Simulation summary

1. trigonal Zr₃Co₂PdAl₃ (space group P31m): v2-sregTM density of states within about 0.4 eV of the Fermi level 0.583 states/eV per atom
2. Hf3SSeTe4 (space group P3m1), neutral Te vacancy (site 3 of 4), 36-atom cell, from the pure elements: r2SCAN+D3(BJ) defect formation energy 3.56 eV
3. rhombohedral Ag₂Pt₃Cu₃ (space group R3̄m): BEEF-vdW volume 15.3 Å³/atom
4. La2BiO2 (space group I4/mmm), Be substituting for Bi, 1 in 5: r²SCAN density of states within about 0.4 eV of the Fermi level 0.138 states/eV per atom
5. Fe4RhPt (space group F-43m), neutral Fe-on-Rh antisite, 24-atom cell, from the pure elements: GGA-PBEsol defect formation energy 0.41 eV
6. orthorhombic In₃PAs₂ (space group Imm2): PET-MAD-S 1.6 (machine-learned potential) energy of formation -0.38 eV/atom
7. CuGaSiO4 (space group I212121), neutral O vacancy (next to 1 Ga and 1 Si), 28-atom cell: HSE calculated widest gap near the Fermi level 2.393 eV, calculated gap between filled and empty levels 2.393 eV
8. tetragonal Nb₄WSi₃ (space group I4/mcm), (101) facet, 11.2 Å thin film: optB88-vdW (remark: doubtful: it includes the strain energy of another functional's geometry) surface energy 2.39 J/m2
9. InMnI3 (space group C2/m): HSE (remark: not the ground state) calculated band gap 2.83 eV
10. monoclinic BaWN₃ (space group C2/m), O-on-N substitution (next to 1 N), 1 out of 18: HSE (remark: doubtful: it includes the strain energy of another functional's geometry) substitution energy -0.61 eV
11. In7GaP4As4 (space group Pmm2), neutral P interstitial, 32-atom cell, from the pure elements: r2SCAN+D4 defect formation energy 2.81 eV
12. rocksalt chromium mononitride, (001) facet, 6.1 Å thin film: r²SCAN (remark: not the ground state) net moment 1.50 μB/atom